CuGePS (space group R3m) | SevenNet-l3i5 (machine-learned potential) | single-crystal elastic constant C44: 25.39 GPa | Poisson's ratio (Voigt–Reuss–Hill average): 0.327 | polycrystalline longitudinal sound velocity: 5.060 km s⁻¹ | transverse acoustic velocity vT in polycrystalline form: 2.568 km s⁻¹ | Debye temperature from elastic constants: 320.3 K
wurtzite zinc oxide | DFT-r2SCAN | single-crystal elastic constant C44: 38.09 GPa | Poisson's ratio (Voigt–Reuss–Hill average): 0.372 | polycrystalline longitudinal sound velocity: 6.002 km s⁻¹ | transverse acoustic velocity vT in polycrystalline form: 2.709 km s⁻¹ | Debye temperature from elastic constants: 399.4 K; vs observed: C44 44.1 GPa (zincite, single crystal, 298 K), Poisson's ratio 0.35, longitudinal speed of sound 6.33 km/s, transverse speed of sound 2.833 km/s (wurtzite, single crystal, 293 K, Hill average from single-crystal constants, ultrasonic pulse), Debye temperature 419 K (298 K, from elastic constants, sound velocities)
Ca3Ag3AsSb2 (space group P-62m) | DFT-PBEsol | single-crystal elastic constant C44: 39.78 GPa | Poisson's ratio (Voigt–Reuss–Hill average): 0.256 | polycrystalline longitudinal sound velocity: 4.229 km s⁻¹ | transverse acoustic velocity vT in polycrystalline form: 2.424 km s⁻¹ | Debye temperature from elastic constants: 282.3 K
Cs4Cl3Br (space group I4/mmm) | MACE-MPA-0 (machine-learned potential) | single-crystal elastic constant C44: 3.52 GPa | Poisson's ratio (Voigt–Reuss–Hill average): 0.315 | polycrystalline longitudinal sound velocity: 2.464 km s⁻¹ | transverse acoustic velocity vT in polycrystalline form: 1.281 km s⁻¹ | Debye temperature from elastic constants: 119.8 K
Zn3HgSTe3 (space group P3m1) | SevenNet-0 (machine-learned potential) | single-crystal elastic constant C44: 11.29 GPa | Poisson's ratio (Voigt–Reuss–Hill average): 0.368 | polycrystalline longitudinal sound velocity: 3.150 km s⁻¹ | transverse acoustic velocity vT in polycrystalline form: 1.441 km s⁻¹ | Debye temperature from elastic constants: 157.7 K
InGa2BAs4 (space group R3m) | SevenNet-l3i5 (machine-learned potential) | single-crystal elastic constant C44: 20.76 GPa | Poisson's ratio (Voigt–Reuss–Hill average): 0.340 | theoretical Vickers hardness (Hv, empirical model): 3.222 GPa | polycrystalline longitudinal sound velocity: 4.111 km s⁻¹ | transverse acoustic velocity vT in polycrystalline form: 2.026 km s⁻¹ | Debye temperature from elastic constants: 239.7 K
Ag2AuSr (space group R3m) | PET-OMat-S (machine-learned potential) | single-crystal elastic constant C44: 15.10 GPa | Poisson's ratio (Voigt–Reuss–Hill average): 0.318 | polycrystalline longitudinal sound velocity: 2.830 km s⁻¹ | transverse acoustic velocity vT in polycrystalline form: 1.463 km s⁻¹ | Debye temperature from elastic constants: 166.4 K
Co3Rh (space group P63/mmc) | MACE-MPA-0 (machine-learned potential) | single-crystal elastic constant C44: 77.23 GPa | Poisson's ratio (Voigt–Reuss–Hill average): 0.305 | polycrystalline longitudinal sound velocity: 5.733 km s⁻¹ | transverse acoustic velocity vT in polycrystalline form: 3.036 km s⁻¹ | Debye temperature from elastic constants: 442.6 K
SbH4Br (space group P4/nmm) | HSE06+D3 (remark: doubtful: the differences between the cells may be largely numerical noise or rounding) | single-crystal elastic constant C44: 9.32 GPa
CuAgF6 (space group R-3) | SevenNet-0+D3(BJ) (machine-learned potential) | single-crystal elastic constant C44: 21.59 GPa | Poisson's ratio (Voigt–Reuss–Hill average): 0.301 | polycrystalline longitudinal sound velocity: 2.938 km s⁻¹ | transverse acoustic velocity vT in polycrystalline form: 1.568 km s⁻¹ | Debye temperature from elastic constants: 221.9 K
Cd2STe (space group I-42d) | DFT-HSE06 | single-crystal elastic constant C44: 24.09 GPa | Poisson's ratio (Voigt–Reuss–Hill average): 0.347 | polycrystalline longitudinal sound velocity: 3.639 km s⁻¹ | transverse acoustic velocity vT in polycrystalline form: 1.760 km s⁻¹ | Debye temperature from elastic constants: 189.4 K
MoNi8 (space group I4/mmm) | MACE-MPA-0 (machine-learned potential) | single-crystal elastic constant C44: 126.5 GPa | Poisson's ratio (Voigt–Reuss–Hill average): 0.306 | polycrystalline longitudinal sound velocity: 6.049 km s⁻¹ | transverse acoustic velocity vT in polycrystalline form: 3.198 km s⁻¹ | Debye temperature from elastic constants: 473.2 K
HgCd4SeTe4 (space group Cm) | DFT-PBEsol (remark: doubtful: it relaxed to a cell whose proportions differ from the given one's by over 8%) | single-crystal elastic constant C44: 12.07 GPa | Poisson's ratio (Voigt–Reuss–Hill average): 0.355 | polycrystalline longitudinal sound velocity: 3.126 km s⁻¹ | transverse acoustic velocity vT in polycrystalline form: 1.480 km s⁻¹ | Debye temperature from elastic constants: 154.6 K
ZrAuCu (space group I4mm) | MACE-MPA-0 (machine-learned potential) | single-crystal elastic constant C44: 39.75 GPa | Poisson's ratio (Voigt–Reuss–Hill average): 0.416
V3N2 (space group R-3c) | PET-OMAD-S (machine-learned potential) | single-crystal elastic constant C44: 106.2 GPa | Poisson's ratio (Voigt–Reuss–Hill average): 0.326 | polycrystalline longitudinal sound velocity: 8.068 km s⁻¹ | transverse acoustic velocity vT in polycrystalline form: 4.097 km s⁻¹ | Debye temperature from elastic constants: 645.6 K
MnPbTeO6 (space group P312) | DFT-PBEsol (remark: not the ground state) | single-crystal elastic constant C44: 42.97 GPa | largest local magnetic moment (spin contribution): 2.471 Bohr magnetons | Poisson's ratio (Voigt–Reuss–Hill average): 0.302 | polycrystalline longitudinal sound velocity: 5.107 km s⁻¹ | transverse acoustic velocity vT in polycrystalline form: 2.718 km s⁻¹ | Debye temperature from elastic constants: 379.8 K
Zr6RuIn (space group R-3) | MACE-MPA-0 (machine-learned potential) | single-crystal elastic constant C44: 39.23 GPa | Poisson's ratio (Voigt–Reuss–Hill average): 0.314 | polycrystalline longitudinal sound velocity: 4.531 km s⁻¹ | transverse acoustic velocity vT in polycrystalline form: 2.360 km s⁻¹ | Debye temperature from elastic constants: 283.5 K
ZrHf4C5 (space group I4/mmm) | PET-OMat-S (machine-learned potential) | single-crystal elastic constant C44: 151.2 GPa | Poisson's ratio (Voigt–Reuss–Hill average): 0.212 | polycrystalline longitudinal sound velocity: 6.304 km s⁻¹ | transverse acoustic velocity vT in polycrystalline form: 3.813 km s⁻¹ | Debye temperature from elastic constants: 538.7 K
Pd5Sc4Ca (space group P4/mmm) | PET-MAD-S 1.6 (machine-learned potential) | single-crystal elastic constant C44: 32.72 GPa | Poisson's ratio (Voigt–Reuss–Hill average): 0.322 | polycrystalline longitudinal sound velocity: 4.451 km s⁻¹ | transverse acoustic velocity vT in polycrystalline form: 2.281 km s⁻¹ | Debye temperature from elastic constants: 286.7 K
Fe2Al (space group I4/mmm) | PET-OMat-S (machine-learned potential) | single-crystal elastic constant C44: 113.1 GPa | Poisson's ratio (Voigt–Reuss–Hill average): 0.244 | polycrystalline longitudinal sound velocity: 5.816 km s⁻¹ | transverse acoustic velocity vT in polycrystalline form: 3.384 km s⁻¹ | Debye temperature from elastic constants: 487.4 K
Zn3La2Mg (space group P4/mmm) | PET-OMat-S (machine-learned potential) (remark: doubtful: it relaxed to a cell whose proportions differ from the given one's by over 8%) | single-crystal elastic constant C44: 16.37 GPa | Poisson's ratio (Voigt–Reuss–Hill average): 0.327
Pt4Fe (space group I4/m) | EAM (force field) | single-crystal elastic constant C44: 98.99 GPa | Poisson's ratio (Voigt–Reuss–Hill average): 0.379 | polycrystalline longitudinal sound velocity: 4.404 km s⁻¹ | transverse acoustic velocity vT in polycrystalline form: 1.944 km s⁻¹ | Debye temperature from elastic constants: 270.4 K
Co7Mn3 (space group P4/mmm) | MEAM (force field) (remark: not the ground state) | single-crystal elastic constant C44: 85.00 GPa | Poisson's ratio (Voigt–Reuss–Hill average): 0.333 | polycrystalline longitudinal sound velocity: 5.690 km s⁻¹ | transverse acoustic velocity vT in polycrystalline form: 2.846 km s⁻¹ | Debye temperature from elastic constants: 423.9 K
CrMgRbBr6 (space group P312) | PET-OMat-S (machine-learned potential) | single-crystal elastic constant C44: 5.31 GPa | Poisson's ratio (Voigt–Reuss–Hill average): 0.290 | polycrystalline longitudinal sound velocity: 2.626 km s⁻¹ | transverse acoustic velocity vT in polycrystalline form: 1.428 km s⁻¹ | Debye temperature from elastic constants: 145.5 K
Cd2Pb4Se5Te (space group P-3m1) | PET-OMAD-S (machine-learned potential) | single-crystal elastic constant C44: 31.03 GPa | Poisson's ratio (Voigt–Reuss–Hill average): 0.320 | polycrystalline longitudinal sound velocity: 3.138 km s⁻¹ | transverse acoustic velocity vT in polycrystalline form: 1.615 km s⁻¹ | Debye temperature from elastic constants: 179.3 K
Rh3Cu3S8 (space group R-3m) | PET-MAD-S 1.6 (machine-learned potential) | single-crystal elastic constant C44: 34.73 GPa | Poisson's ratio (Voigt–Reuss–Hill average): 0.340
MgVRu2 (space group P4/mmm) | PET-MAD-S 1.6 (machine-learned potential) | single-crystal elastic constant C44: 46.86 GPa | Poisson's ratio (Voigt–Reuss–Hill average): 0.311 | polycrystalline longitudinal sound velocity: 5.726 km s⁻¹ | transverse acoustic velocity vT in polycrystalline form: 3.001 km s⁻¹ | Debye temperature from elastic constants: 413.9 K
HgAg2GeSe4 (space group I-42m) | DFT-PBEsol | single-crystal elastic constant C44: 21.14 GPa | Poisson's ratio (Voigt–Reuss–Hill average): 0.381 | polycrystalline longitudinal sound velocity: 3.423 km s⁻¹ | transverse acoustic velocity vT in polycrystalline form: 1.502 km s⁻¹ | Debye temperature from elastic constants: 170.8 K
InCrHf2 (space group P4/mmm) | PET-OMat-S (machine-learned potential) | single-crystal elastic constant C44: 46.54 GPa | Poisson's ratio (Voigt–Reuss–Hill average): 0.350 | polycrystalline longitudinal sound velocity: 3.697 km s⁻¹ | transverse acoustic velocity vT in polycrystalline form: 1.777 km s⁻¹ | Debye temperature from elastic constants: 221.7 K
Ca2HFCl2 (space group P-4m2) | HSE06+D3(BJ) | single-crystal elastic constant C44: 38.54 GPa | Poisson's ratio (Voigt–Reuss–Hill average): 0.260 | polycrystalline longitudinal sound velocity: 5.884 km s⁻¹ | transverse acoustic velocity vT in polycrystalline form: 3.351 km s⁻¹ | Debye temperature from elastic constants: 437.4 K
Fe2CoNi3 (space group P-3m1) | MACE-MPA-0 (machine-learned potential) | single-crystal elastic constant C44: 72.05 GPa | Poisson's ratio (Voigt–Reuss–Hill average): 0.310 | polycrystalline longitudinal sound velocity: 5.883 km s⁻¹ | transverse acoustic velocity vT in polycrystalline form: 3.088 km s⁻¹ | Debye temperature from elastic constants: 458.6 K
Ag2BaBSe4 (space group I-42m) | SevenNet-0 (machine-learned potential) | single-crystal elastic constant C44: 10.46 GPa | Poisson's ratio (Voigt–Reuss–Hill average): 0.373 | polycrystalline longitudinal sound velocity: 3.104 km s⁻¹ | transverse acoustic velocity vT in polycrystalline form: 1.399 km s⁻¹ | Debye temperature from elastic constants: 160.5 K